First-principles data

rVV10 predicts that PtOF2 (Pca21) has a calculated band-gap energy of 0.6 eV.
DFT (r2SCAN) predicts that the (110) surface of Mg3TaPd4 (P4/mmm) (6.2 Å film) has a N(E) within ~0.2 eV of E_F of 0.476 states/eV per atom.
DFT-PBEsol predicts that the (100) NbTaHf surface (I4mm, tetragonal) (t_film = 5.0 Å) (remark: doubtful) has a N(E) within ~0.2 eV of E_F of 1.038 states/eV per atom.
DFT (r2SCAN) predicts that the (0001) Pd6Y2B surface (R-3m, rhombohedral) (t_film = 13.9 Å) has an average nearest-neighbour interatomic distance of 2.309 Å, a slab thickness between the outermost nuclei of 11.91 Å and a shortest interatomic distance of 2.101 Å.
DFT-PBEsol gives the (11-20) RuLiO3 surface (R-3c, rhombohedral) (t_film = 7.6 Å) a N(E) within ~0.2 eV of E_F of 0.514 states/eV per atom.
hybrid DFT (HSE06) gives Rh-site Co in skutterudite rhodium triarsenide (1 of 8 replaced) an energy of substitution of 1.4 eV.
vdW-DF3-opt2 predicts that Ba2CPNBr2 (Cm) has a volume of 30 Å³ per atom.
DFT (r2SCAN) predicts that the (11-20) AlCu2Ni surface (R3m, rhombohedral) (t_film = 3.9 Å) has an average nearest-neighbour interatomic distance of 2.399 Å, a slab thickness between the outermost nuclei of 2.954 Å and a shortest interatomic distance of 2.351 Å.
r2SCAN+rVV10 predicts that Sb substituting for Pd (site 2 of 2) in TiAl3-type Pd3In (I4/mmm) (6.67% Sb) has a N(E) within ~0.4 eV of E_F of 0.373 states/eV per atom.
DFT (LDA) predicts that a (0001)-oriented slab of Ga2Mn2Si (ca. 10 Å thick, in the ordered crystal's own setting) has an E_vac − E_F of 4.7 eV.
DFT-PBEsol predicts that the (110) surface of MgNi2Sb (Fm-3m) (6.5 Å film) has a specific surface energy of 1.0 J m⁻².
MS1 predicts that the (110) In2Ba3As4 surface (C2/m, monoclinic) (t_film = 12.5 Å) has a CBM depth below vacuum of 2.8 eV.